Q: What does LAK on r2SCAN geometries give for a Zn atom (bonded to 4 O at 1.87 to 2.42 Å) in low-density amorphous InGaZnO4 (4.75 g/cm³) (defect-free quenched configuration #7) (remark: such values missed their lab check; a learned potential made the glass)?
A: The C_Q (e²qQ/h) of ⁶⁷Zn is 48.5 MHz.